First-principles data

vdW-DF2 gives Mo₂S₅Te₃V₂ (Cm) a density of states within about 0.4 eV of the Fermi level of 0.549 states/eV per atom.

BEEF-vdW gives the K_{Sr} defect in Sr₂PdGa₁₀ intermetallic (I4/mmm) (1 in 4) a density of states within about 0.4 eV of the Fermi level of 0.304 states/eV per atom.

HSE06 hybrid DFT gives the In_{Mg} defect in Ca₂MgNi₄Sb₃ (calcium magnesium nickel antimonide) (P4̄m2) (1 in 4) a density of states within about 0.4 eV of the Fermi level of 0.388 states/eV per atom.

r2SCAN meta-GGA gives NbAl₁₇ intermetallic (R3m) a density of states within about 0.4 eV of the Fermi level of 0.394 states/eV per atom.

rev-vdW-DF2 gives the V_{Ag}⁰ defect (site 2 of 3) in Sr₂Ag₄SnGe₃ (strontium silver tin germanide) (P4̄m2) (30-atom cell) a density of states within about 0.4 eV of the Fermi level of 0.469 states/eV per atom.

HSE06 hybrid DFT predicts that ScPd₅Si (scandium palladium silicide) (P4/mmm) has a density of states within about 0.4 eV of the Fermi level of 0.149 states/eV per atom.

GGA-PBEsol gives a neutral Sn vacancy in WTiSn2S8 (C2/m) (24-atom cell) a density of states within about 0.4 eV of the Fermi level of 0.372 states/eV per atom.

AM05 gives Ba₂GeSnZn₂ (P6̄m2) a density of states within about 0.4 eV of the Fermi level of 0.399 states/eV per atom.

r2SCAN meta-GGA predicts that Nb substituting for Pt in L12 CrPt3 (Pm-3m) (1 in 24) has a density of states within about 0.4 eV of the Fermi level of 0.971 states/eV per atom, a spin polarisation near the Fermi level of 49.55 %, a net spin moment of the cell of 26.02 μB and a largest spin moment on one atom of 3.285 μB.

HSE06 hybrid DFT gives Nb6FeAs2 (P31m) a density of states within about 0.4 eV of the Fermi level of 0.511 states/eV per atom.

HSEsol predicts that the V_{Ge}⁰ defect in IrGe₂ (iridium germanide) (Fm3̄m) (24-atom cell) has a density of states within about 0.4 eV of the Fermi level of 0.409 states/eV per atom.

GGA-PBEsol predicts that TiV₇ intermetallic (R3̄m) has a density of states within about 0.4 eV of the Fermi level of 1.670 states/eV per atom.

r2SCAN meta-GGA predicts that W substituting for Fe in FePt3 (P4/mmm) (1 in 8) has a density of states within about 0.4 eV of the Fermi level of 0.698 states/eV per atom, a spin polarisation near the Fermi level of -4.78 %, a net spin moment of the cell of 5.209 μB and a largest spin moment on one atom of 3.630 μB.

r2SCAN meta-GGA predicts that Fe9PtPd2 (P-3m1) has a density of states within about 0.4 eV of the Fermi level of 0.872 states/eV per atom, a spin polarisation near the Fermi level of -69.64 % and a largest spin moment on one atom of 2.954 μB.

HSE06 hybrid DFT predicts that the Y_{In}⁰ defect in YScInAl intermetallic (P4mm) (32-atom cell) has a density of states within about 0.4 eV of the Fermi level of 0.550 states/eV per atom.

HSE06 hybrid DFT gives the V_{Ge}⁰ defect in Ba₂Bi₅Ge (I4mm) (32-atom cell) (remark: doubtful: the cells may differ in a second way, such as a distortion that only some of them made, so their differences needn't come from the stated change) a density of states within about 0.4 eV of the Fermi level of 0.421 states/eV per atom.